First-principles data

| crystal | case | method | remark | result |
|---|---|---|---|---|
| mono-Cl-terminated Si(111), one Cl per top-layer Si | etch step (*Si)SiCl3 → *SiCl + SiCl2(g) (SiCl2 leaving; once the site has reacted with 2 HCl), in-plane supercell area: 1.15 nm2 | transition-state theory on HSE06-D3(BJ)//r2SCAN+rVV10 | r2SCAN+rVV10 missed its lab check on barriers; includes the strain of a crowded layer | log10 of the rate constant of crossing the barrier in s⁻¹ (25 °C) 6.1; log10 of the rate constant of crossing the barrier in s⁻¹ (250 °C) 9.3; log10 of the rate constant of crossing the barrier in s⁻¹ (600 °C) 11.0 |
| hydroxylated rutile SnO2(110), with 4.7 terminal OH and 4.7 bridging OH per nm² | reaction O-H* + O-GaMe2* → (O)2GaMe* + CH4 (later ligand exchange; following O-H* + GaMe3 → O-GaMe2* + CH4; the grafted Ga is bonded to one O and one OH of the surface), 1.29 nm² cell | transition-state theory on HSE06-D3(BJ)//r2SCAN+rVV10 | r2SCAN+rVV10 missed its lab check on barriers; other bonds change too; sensitive to the slab's thickness | log10 of the rate constant of crossing the barrier in s⁻¹ (100 °C) -4.7; log10 of the rate constant of crossing the barrier in s⁻¹ (200 °C) -1.1; log10 of the rate constant of crossing the barrier in s⁻¹ (300 °C) 1.2; log10 of the rate constant of crossing the barrier in s⁻¹ (400 °C) 2.8 |
| otherwise clean Si(001)-2×1, with its top layer of Ge | reaction GeH3* → GeH2* + H* (decomposition of an adsorbed fragment; the group's H moves to a surface Ge atom that is three or more bonds from its site, and its Ge atom bonds to a surface Ge atom that is two bonds from its site) at the two atoms of one dimer (Ge-GeH3 and Ge-H), 2.36 nm² cell | transition-state theory on HSE06-D3(BJ)//r2SCAN+rVV10 | r2SCAN+rVV10 missed its lab check on barriers; a state with two lone dangling bonds may have a lower, spin-polarized form | log10 of the rate constant of crossing the barrier in s⁻¹ (400 °C) 3.6; log10 of the rate constant of crossing the barrier in s⁻¹ (600 °C) 5.6; log10 of the rate constant of crossing the barrier in s⁻¹ (800 °C) 6.8; log10 of the rate constant of crossing the barrier in s⁻¹ (1000 °C) 7.6 |
| NH2/NH-terminated β-Si3N4(0001) (6.0 and 6.0 nm⁻², respectively) | reaction N-SiH2I* + NH2 → N-SiHI* + NH3 (hydrogen abstraction by a radical; following N-H* + SiH2I2 → N-SiH2I* + HI; the grafted Si is bonded to one NH of the surface), computational cell spanning 1.50 nm^2 | transition-state theory on HSE06-D3(BJ)//r2SCAN+rVV10 with a CCSD(T) cluster correction | not checked against measurements | log10 of the rate constant of crossing the barrier in s⁻¹ (from the adsorbed state, 300 °C) 9.7 |
| adsorbate-free Si(001)-2×1 with one Sb atom on the nearest crystallographically similar top site not bonded to the site | reaction SiH2Cl2(g) → SiHCl2* + H* (dissociative adsorption) at the two atoms of one dimer (bare Si and bare Si), 2.36 nm² simulation cell | transition-state theory on rev-vdW-DF2//r2SCAN+rVV10 | r2SCAN+rVV10 missed its lab check on barriers | log10 of the rate constant of crossing the barrier in s⁻¹ (from the adsorbed state, 800 °C) 10.9; log10 of the rate constant of crossing the barrier in s⁻¹ (from the adsorbed state, 1000 °C) 11.1 |
| adsorbate-free Si(001)-2×1 with one P atom on the nearest crystallographically similar top site not bonded to the site | reaction Si2H6(g) → Si2H5* + H* (dissociative adsorption) at the two atoms of one dimer (bare Si and bare Si), 2.36 nm² simulation cell | transition-state theory on HSE06-D3(BJ)//r2SCAN+rVV10 | r2SCAN+rVV10 missed its lab check on barriers | log10 of the rate constant of crossing the barrier in s⁻¹ (from the adsorbed state, 1000 °C) 10.6 |
| α-cristobalite SiO2(101) with a single-silanol surface concentration of 4.9 × 10¹⁴ cm⁻² | reaction O-H* + SiH3(NMe2) → O-SiH3* + HNMe2 (first ligand exchange), computational cell spanning 1.63 nm^2 | transition-state theory on rev-vdW-DF2//r2SCAN+rVV10 | r2SCAN+rVV10 missed its lab check on barriers | log10 of the rate constant of crossing the barrier in s⁻¹ (from the adsorbed state, 300 °C) 8.3; log10 of the rate constant of crossing the barrier in s⁻¹ (from the adsorbed state, 400 °C) 8.7 |
| Ge(100)-2×1 with both atoms of every dimer capped by a single H | reaction Ge-H* + MoO2Cl2 → Ge-Cl* + MoHO2Cl (ligand's swap with surface hydrogen), 1.28 nm² simulation cell | transition-state theory on rev-vdW-DF2//r2SCAN+rVV10 | not checked against measurements; the products lie above the transition state | log10 of the rate constant of crossing the barrier in s⁻¹ (from the adsorbed state, 300 °C) 5.7; log10 of the rate constant of crossing the barrier in s⁻¹ (from the adsorbed state, 400 °C) 6.7 |
| hydroxylated α-Al2O3(0001) with 15.3 bridging OH/nm² | reaction O-H* + SiMe3Cl → O-SiMe3* + HCl (first ligand exchange), 1.37 nm² simulation cell | transition-state theory on r2SCAN+rVV10 | this method missed its lab check on barriers; a lower path may exist | log10 of the rate constant of crossing the barrier in s⁻¹ (from the adsorbed state, 100 °C) -10.4; log10 of the rate constant of crossing the barrier in s⁻¹ (from the adsorbed state, 200 °C) -5.5; log10 of the rate constant of crossing the barrier in s⁻¹ (from the adsorbed state, 300 °C) -2.3; log10 of the rate constant of crossing the barrier in s⁻¹ (from the adsorbed state, 400 °C) 0.0 |
| clean (111) surface of Ir | reaction C5H5* + H* → CpH (ligand's removal by adsorbed hydrogen; following CpH → C5H5* + H*), 1.02 nm² simulation cell | transition-state theory on RPBE//r2SCAN+rVV10 | not checked against measurements; the products lie above the transition state | log10 of the rate constant of crossing the barrier in s⁻¹ (100 °C) 1.7; log10 of the rate constant of crossing the barrier in s⁻¹ (200 °C) 4.1; log10 of the rate constant of crossing the barrier in s⁻¹ (300 °C) 5.6; log10 of the rate constant of crossing the barrier in s⁻¹ (400 °C) 6.7 |
| clean Si(001)-(2×1) apart from the reaction site | reaction H* + H* → H2(g) (recombinative desorption) at neighbouring atoms of two dimers in one row (Si-H and Sn-H), 2.36 nm² simulation cell | transition-state theory on r2SCAN+rVV10 | this method missed its lab check on barriers; a state with two lone dangling bonds may have a lower, spin-polarized form | log10 of the rate constant of crossing the barrier in s⁻¹ (400 °C) 2.2; log10 of the rate constant of crossing the barrier in s⁻¹ (600 °C) 4.8; log10 of the rate constant of crossing the barrier in s⁻¹ (800 °C) 6.4; log10 of the rate constant of crossing the barrier in s⁻¹ (1000 °C) 7.4 |
| hydroxylated (0001) surface of wurtzite-type ZnO, bearing 5.6 bridging OH groups per square nanometre | reaction O-H* + SnMe4 → O-SnMe3* + CH4 (first ligand exchange), 1.08 nm² simulation cell | transition-state theory on HSE06-D3(BJ)//r2SCAN+rVV10 | r2SCAN+rVV10 missed its lab check on barriers; the polar slab has an unscreened field | log10 of the rate constant of crossing the barrier in s⁻¹ (from the adsorbed state, 100 °C) 3.1; log10 of the rate constant of crossing the barrier in s⁻¹ (from the adsorbed state, 200 °C) 5.0; log10 of the rate constant of crossing the barrier in s⁻¹ (from the adsorbed state, 300 °C) 6.3; log10 of the rate constant of crossing the barrier in s⁻¹ (from the adsorbed state, 400 °C) 7.1 |
| clean Si(001)-2x1, one subsurface C just under the site | reaction AsH3(g) → AsH2* + H* (dissociative adsorption) at the two atoms of one dimer (bare Si and bare Si), 2.36 nm² simulation cell | transition-state theory on r2SCAN+rVV10 | this method missed its lab check on barriers | log10 of the rate constant of crossing the barrier in s⁻¹ (from the adsorbed state, 800 °C) 10.5; log10 of the rate constant of crossing the barrier in s⁻¹ (from the adsorbed state, 1000 °C) 10.8 |
| clean Si(001)-2×1 | reaction Al (second layer) + Si (top layer) → Al (top layer) + Si (second layer) (direct exchange between the top two layers; the two bonded atoms swap places directly, with no adatom or vacancy to help), 2.36 nm² cell | transition-state theory on r2SCAN+rVV10 | not checked against measurements | log10 of the rate constant of crossing the barrier in s⁻¹ (400 °C) 2.4; log10 of the rate constant of crossing the barrier in s⁻¹ (600 °C) 5.0; log10 of the rate constant of crossing the barrier in s⁻¹ (800 °C) 6.6; log10 of the rate constant of crossing the barrier in s⁻¹ (1000 °C) 7.8 |
| clean InP(110) | reaction Ga(C2H5)3(g) → Ga(C2H5)2* + C2H5* (dissociative adsorption; Ga(C2H5)2 goes to the P atom and C2H5 to the In atom) at two top atoms that surface each other across a trough (bare In and bare P), 1.47 nm² cell | transition-state theory on r2SCAN+rVV10 | this method missed its lab check on barriers | log10 of the rate constant of crossing the barrier in s⁻¹ (from the adsorbed state, 400 °C) 11.7; log10 of the rate constant of crossing the barrier in s⁻¹ (from the adsorbed state, 550 °C) 11.9; log10 of the rate constant of crossing the barrier in s⁻¹ (from the adsorbed state, 700 °C) 12.1 |
| hydroxylated monoclinic HfO2(001), with 7.6 bridging OH per nm² | reaction O-H* + ZrCl4 → O-ZrCl3* + HCl (first ligand exchange), 1.06 nm² cell | transition-state theory on RPBE//r2SCAN+rVV10 | r2SCAN+rVV10 missed its lab check on barriers; a higher saddle may lie on the way; a lower path may exist; the products lie above the transition state | log10 of the rate constant of crossing the barrier in s⁻¹ (from the adsorbed state, 100 °C) -0.1; log10 of the rate constant of crossing the barrier in s⁻¹ (from the adsorbed state, 200 °C) 2.7; log10 of the rate constant of crossing the barrier in s⁻¹ (from the adsorbed state, 300 °C) 4.5; log10 of the rate constant of crossing the barrier in s⁻¹ (from the adsorbed state, 400 °C) 5.8 |